Computed values

interstitial H near the interface of Si3N4 on Si(001), 0.3 Å into the Si from interface 2, bonded to 1 N at charge +1, bonded to 1 Si at charge -1 | HSE06 (remark: one site in one model; a metastable level; the H stays a proton, with its electrons on the stack's own atoms; this method missed its lab check; includes rebonding) | vertical (Franck–Condon) transition level from charge state 0 to +1, above EV of Si 0.26 eV | Franck-Condon relaxation energy in charge state +1 after the vertical transition from 0 0.59 eV | mass-weighted atomic displacement on charge capture or emission, ΔQ (+1/0) 5.6 amu^½ Å
interstitial H near the interface of SiO2 on Si(001) under 1.5% biaxial tension, 8.2 Å into Si, measured from interface 1, 2 Si bonds (q = +1), 1 Si bonds (q = -1) | HSE06 (remark: one site in one model; a metastable level; this method missed its lab check) | vertical (Franck–Condon) transition level from charge state 0 to +1, above EV of Si 0.64 eV | Franck-Condon relaxation energy in charge state +1 after the vertical transition from 0 0.06 eV | mass-weighted atomic displacement on charge capture or emission, ΔQ (+1/0) 1.0 amu^½ Å